| compound | case | theory | remark | result |
|---|---|---|---|---|
| the gas-phase reaction Zn(NiPr2)2 → ZnH(NiPr2) + iPrN=CMe2 | - | r2SCAN-D4//PBE0-D3(BJ) | not checked against measurements | ΔH(298 K) of reaction 87.3 kJ mol⁻¹ |
| gas-phase reaction Hf(iBu)Cl3 → HfHCl3 + Me2C=CH2 | - | ωB97M-V//PBE0-D3(BJ) | not checked against measurements | ΔH(298 K) of reaction 119.0 kJ mol⁻¹; ΔG_rxn at 298 K and 1 bar 69 kJ mol⁻¹; ΔG_rxn at 500 K and 1 bar 32 kJ mol⁻¹; ΔG_rxn at 700 K and 1 bar -5 kJ mol⁻¹ |
| the gas-phase ligand exchange CuI + AlCl3 → CuCl + AlCl2I | - | ωB97M-V//ωB97X-D3(BJ) | not checked against measurements | molar reaction enthalpy ΔrH at T = 298 K 54.5 kJ mol⁻¹; ΔGr at 1 bar and 100 °C 51.1 kJ mol⁻¹; ΔGr at 1 bar and 200 °C 50.3 kJ mol⁻¹; ΔGr at 1 bar and 300 °C 49.5 kJ mol⁻¹; ΔGr at 1 bar and 400 °C 48.8 kJ mol⁻¹ |
| gas-phase reaction Rh(C2H4)2(acac) → Rh(C2H4)(acac) + C2H4 | acac: acetylacetonate | ωB97M-V//PBE0-D3(BJ) in PySCF | not checked against measurements | enthalpy change for the reaction at 298 K 162.9 kJ mol⁻¹ |
| the gas-phase reaction AlCl3 + H2S → AlCl2(SH) + HCl | - | PBE0-D3(BJ) | not checked against measurements | ΔH(298 K) of reaction 36.7 kJ mol⁻¹; ΔrS(298 K, 1 bar) 6 J/(mol K) |
| the gas-phase reaction BCl2(NEtMe) → BCl2(NHMe) + C2H4 | - | ωB97M-V//PBE0-D3(BJ) | not checked against measurements | ΔH(298 K) of reaction 78.8 kJ mol⁻¹; ΔG_rxn at 298 K and 1 bar 30 kJ mol⁻¹; ΔG_rxn at 500 K and 1 bar -4 kJ mol⁻¹; ΔG_rxn at 700 K and 1 bar -38 kJ mol⁻¹ |
| gas-phase reaction TeH(NEtMe) → Te + HNEtMe | - | PBE0-D3(BJ) | not checked against measurements; spin-orbit coupling is treated only roughly | ΔH(298 K) of reaction 57.0 kJ mol⁻¹; ΔrS(298 K, 1 bar) 125 J/(mol K) |
| oxidative addition IrCl(CO)₃(g) + NH₃(g) → IrH(NH₂)Cl(CO)₃(g) | - | PBE0-D3(BJ)//ωB97X-D3(BJ) | the same calculation in ωB97M-V missed its lab check on transition metals' reaction enthalpies | molar reaction enthalpy ΔrH at T = 298 K 63.0 kJ mol⁻¹ |
| gas-phase reaction TiI4 → TiI3 + I | - | ωB97M(2)//PBE0-D3(BJ) | not checked against measurements | enthalpy change for the reaction at 298 K 263.1 kJ mol⁻¹ |
| gas-phase reaction TeF2 + NH3 → TeF(NH2) + HF | - | r2SCAN-D4//PBE0-D3(BJ) | not checked against measurements | ΔH(298 K) of reaction -6.3 kJ mol⁻¹ |
| the gas-phase reaction Hdmpd → dmpd + H | Hdmpd: 2,4-dimethyl-1,3-pentadiene, dmpd: 2,4-dimethylpentadienyl | r2SCAN+rVV10//PBE0-D3(BJ) | not checked against measurements | enthalpy change for the reaction at 298 K 322.1 kJ mol⁻¹ |
| gas-phase reaction Al(dmap)I2 → Al(CH3)I2 + CH3N(CH3)CH2CHO | dmap: 1-dimethylamino-2-propoxide | ωB97M-V//PBE0-D3(BJ) | not checked against measurements | enthalpy change for the reaction at 298 K 297.1 kJ mol⁻¹ |
| oxidative addition Pt(CH₃)₂(g) + H₂O(g) → PtH(CH₃)₂(OH)(g) | - | PBE0-D3(BJ)//ωB97X-D3(BJ) | the same calculation in ωB97M-V missed its lab check on transition metals' reaction enthalpies | molar reaction enthalpy ΔrH at T = 298 K 6.4 kJ mol⁻¹ |
| the gas-phase reaction AsH2(OtBu) → AsH2(OH) + Me2C=CH2 | - | ωB97M-V//PBE0-D3(BJ) | not checked against measurements | ΔH(298 K) of reaction 62.8 kJ mol⁻¹; ΔG_rxn at 298 K and 1 bar 12 kJ mol⁻¹; ΔG_rxn at 500 K and 1 bar -23 kJ mol⁻¹; ΔG_rxn at 700 K and 1 bar -58 kJ mol⁻¹ |
| gas-phase reaction Sn(NMe2)4 + NH3 → Sn(NH2)(NMe2)3 + HNMe2 | - | PBE0-D3(BJ) | not checked against measurements | ΔH(298 K) of reaction -0.3 kJ mol⁻¹; ΔrS(298 K, 1 bar) 41 J/(mol K) |
| gas-phase reaction AsH2(CF3) → AsH + CHF3 | - | PBE0-D3(BJ) | not checked against measurements | ΔH(298 K) of reaction 113.6 kJ mol⁻¹; ΔrS(298 K, 1 bar) 141 J/(mol K) |
| gas-phase reaction Hf(CH3)2Cp2 + cyclo[CH2SiH2CH2SiH2] → Hf(CH2SiH2CH2SiH2(cyclo[CHCHCHCHCH]))(CH3)2Cp | second reactant: a molecular model of a carbosilane ring of two Si; surface modeled: a low-k organosilicate | ωB97M-V//ωB97X-D3(BJ) | not checked against measurements | molar reaction enthalpy ΔrH at T = 298 K 73.9 kJ mol⁻¹; ΔGr at 1 bar and 100 °C 130.2 kJ mol⁻¹; ΔGr at 1 bar and 200 °C 147.0 kJ mol⁻¹; ΔGr at 1 bar and 300 °C 163.7 kJ mol⁻¹; ΔGr at 1 bar and 400 °C 180.5 kJ mol⁻¹ |
| the gas-phase reaction AlBrCl2 → AlCl2 + Br | - | PBE0-D3(BJ) | not checked against measurements | enthalpy change for the reaction at 298 K 401.5 kJ mol⁻¹; entropy change of the reaction at 298 K and 1 bar 131 J/(mol K) |
| gas-phase reaction GeH3F → GeH2 + HF | - | CCSD(T)//PBE0-D3(BJ) | not checked against measurements | ΔH(298 K) of reaction 193.8 kJ mol⁻¹ |
| gas-phase reaction Ir(Me-amd)(chd) + NH3 → Ir(NH2)(chd) + HMe-amd | Me-amd: N,N'-dimethylacetamidinato, chd: 1,3-cyclohexadiene | ωB97M-V//PBE0-D3(BJ) | not checked against measurements | ΔH(298 K) of reaction 86.2 kJ mol⁻¹; ΔG_rxn at 298 K and 1 bar 76 kJ mol⁻¹; ΔG_rxn at 500 K and 1 bar 66 kJ mol⁻¹; ΔG_rxn at 700 K and 1 bar 56 kJ mol⁻¹ |
| gas-phase reaction Al(C2H5)3 → AlH(C2H5)2 + C2H4 | - | r2SCAN-D4//PBE0-D3(BJ) | the same calculation in ωB97M-V missed its lab check | enthalpy change for the reaction at 298 K 127.0 kJ mol⁻¹ |
| the gas-phase reaction ZrI4 → ZrI3 + I | - | RPBE//PBE0-D3(BJ) | not checked against measurements | enthalpy change for the reaction at 298 K 302.1 kJ mol⁻¹ |
| gas-phase reaction Zn(C2H5)(acac) → ZnH(acac) + C2H4 | acac: acetylacetonate | ωB97M-V//PBE0-D3(BJ) | this method missed its lab check | enthalpy change for the reaction at 298 K 95.6 kJ mol⁻¹ |
| gas-phase reaction MoOF4 + Si(OH)(CH3)(OSiH3)2 → Mo(OSi(CH3)(OSiH3)2)(OH)F4 | second reactant: a molecular model of a silanol beside a methyl; surface modeled: a low-k organosilicate | r2SCAN-D4//ωB97X-D3(BJ) | not checked against measurements | molar reaction enthalpy ΔrH at T = 298 K -14.5 kJ mol⁻¹ |